Calculated properties

r2SCAN+rVV10 gives SrIr₂O₅ (P-1, no. 2) a theoretical bandgap of 0.30 eV. DFT (r2SCAN) predicts that ZrNb₂O₅ (I-4m2, no. 119) has a calculated density of 5.67 g/cm³, an energy relative to competing phases of 89 meV per atom, a cohesive energy of 7.03 eV/atom and a N(EF) of 0.14 per eV per atom. HSEsol predicts that Fr2NaBiBr6 (Fm-3m) has a theoretical bandgap of 3.81 eV. DFT (r2SCAN) gives MoSi₃ (Fddd, no. 70) a calculated density of 5.11 g/cm³, an energy relative to competing phases of 95 meV per atom and a cohesive energy of 5.17 eV/atom. hybrid DFT (HSE06) predicts that rock salt calcium monosulfide has a theoretical minimum direct band gap of 4.32 eV. In the lab, CaS (Fm-3m) shows a smallest direct gap of 5.34 eV (NaCl structure, 2 K, at X). r2SCAN+U predicts that AgV2O5 (C2) has a highest magnetic moment on any atom of 0.63 Bohr magnetons and a magnetisation μ0M of 0.00 T. r2SCAN+rVV10 gives Mg₂SnMoSe₆ (P1, no. 1) (spin-restricted) a calculated density of 5.29 g/cm³, a cohesive energy of 3.82 eV/atom and a N(EF) of 0.033 per eV per atom. DFT (r2SCAN) gives Ag₄RuO₅ (P-1, no. 2) a calculated density of 7.25 g/cm³, an energy relative to competing phases of 0 meV per atom and a cohesive energy of 3.67 eV/atom. r2SCAN+rVV10 gives TiSn2O4 (P42/mbc) (no spin) a ΔHf of -2.26 eV/atom. r2SCAN+U predicts that TiNb₂O₄ (C2/m, no. 12) (remark: the magnetic order is undecided) has a magnetic moment per atom of 0.13 Bohr magnetons per atom. a photovoltaic cell's simulation (drift-diffusion, with HSE06's gap and AMSET on r2SCAN's bands) gives Cd3BeTe4 (Pmn21) a power conversion efficiency under lamp illumination of 28.4 %, a fill factor under lamp illumination of 77 %, a short-circuit photocurrent normalised to incident optical power from the lamp of 431 mA/W and an open-circuit voltage (VOC) under the lamp of 0.86 V. r2SCAN+U gives LaMnRhO₄ (P-1, no. 2) a cell volume per atom of 12.0 Å³ per atom. DFT (r2SCAN) gives Nb2Rh2B3 (Cm) a calculated density of 8.86 g/cm³, an energy relative to competing phases of 33 meV per atom, a cohesive energy of 6.70 eV/atom and a N(EF) of 0.26 per eV per atom. DFT (r2SCAN) gives CrSi₃ (P-1, no. 2) a ΔHf of 0.03 eV/atom. r2SCANh gives BeV₄O₉ (P4/n, no. 85) a ΔHf of -2.66 eV/atom. DFT (r2SCAN) predicts that ZnAl2SiN4 (P21) has a calculated density of 4.08 g/cm³, an energy relative to competing phases of 13 meV per atom and a cohesive energy of 5.35 eV/atom. diffusion Monte Carlo on cohesion (with LDA's fixed nodes, against r2SCAN) predicts that rock salt baria has a diffusion Monte Carlo correction to the cohesive energy of -0.16 eV/atom. DFT (r2SCAN) predicts that Li₄NiCuN₂ (P-3m1, no. 164) has an incompressibility of 81 GPa. PBEsol+DMFT at 600 K with a fixed double counting, paramagnetic predicts that Ti₉Co₈Sn₃C₆ (P4/mmm, no. 123) (double counting: fixed, bands: pbesol, kelvin: 600) has a DMFT bandgap Eg in the PM phase of 0.0 eV, an effective mass enhancement from dynamical mean-field theory of 1.83, a DMFT electronic specific heat coefficient per formula unit of 110.8 mJ/(mol K²), a largest screened local moment along one axis from paramagnetic DMFT of 0.48 Bohr magnetons and a largest DMFT instantaneous on-site magnetic moment (z component) of 1.60 Bohr magnetons. r2SCAN+rVV10 gives Mg₂Ti(CN₂)N₂ (R-3m, no. 166) a cell volume per atom of 10.1 Å³ per atom. r2SCAN+rVV10 predicts that ScIrS₃ (C2/m, no. 12) has a theoretical minimum direct band gap of 0.76 eV. DFT (r2SCAN) predicts that Sr₆TiRu₃VO₁₈ (R3, no. 146) has a theoretical bandgap of 0.26 eV. DFT (r2SCAN) predicts that La₂PtO₅ (P2₁/c, no. 14) has a calculated density of 7.93 g/cm³ and a cohesive energy of 6.07 eV/atom. r2SCAN+U predicts that InTiF₄ (Pnna, no. 52) has a highest magnetic moment on any atom of 0.70 Bohr magnetons, a magnetisation μ0M of 0.00 T and a magnetic energy difference ΔE = E_other − EFM (lowest-energy other order) of -4 meV per magnetic atom. DFT (r2SCAN) predicts that AuGaSiO₅ (C2/m, no. 12) has a cell volume per atom of 11.6 Å³ per atom. r2SCAN+U predicts that RbFeO2 (P42/ncm) has a calculated density of 3.89 g/cm³. DFT (r2SCAN) predicts that Al₁₀Ge₂O₁₉(010) surface (Cmc2₁, no. 36) (remark: perhaps lowered by a distortion) has a specific surface energy of 1.46 J/m². DFT (r2SCAN) predicts that MnFe₆Ga₆ (Immm, no. 71) has a ΔHf of -0.15 eV/atom. DFT (r2SCAN) predicts that GdIn₃O₆ (P-3m1, no. 164) has a ΔHf of -2.19 eV/atom. DFT (r2SCAN) gives Zn₂Co₃IrS₈(01-15) surface (R-3m, no. 166) (spin-restricted) a specific surface energy of 1.14 J/m². DFT (r2SCAN) predicts that Na₂CoAlO₄ (Pc, no. 7) has a shear modulus G of 32 GPa and a Young's modulus of elasticity of 84 GPa. DFT (r2SCAN) gives rhombohedral perovskite cesium triiodogermanate(21-31) surface a specific surface energy of 0.10 J/m².